{"compound": "YNiSi", "space_group": "I41md", "system": "Co substituting for Ni, 1 in 10", "method": "r2SCAN meta-GGA", "cell parameter a [angstrom]": 4.000, "cell length c [angstrom]": 13.52, "average of the 3 shortest interatomic distances from the doping site [angstrom]": 2.262, "relative variation of the volume per atom [%]": -0.081}
{"compound": "monoclinic HfSnPtSe6", "space_group": "Cm, monoclinic", "method": "r²SCAN+D3(BJ)", "cell parameter a [angstrom]": 14.09, "lattice constant b [angstrom]": 3.761, "cell length c [angstrom]": 8.585}